compound  space group  system  method  result
ZnSiSb2  I-42d  (110) surface, 8.5 Å film  DFT-LDA  electron affinity 4.7 eV
tetragonal NbTa$_{8}$(110) surface  I4/mmm  20.9 Å slab  HSE  density of states within about 0.2 eV of the Fermi level 1.062 states/eV per atom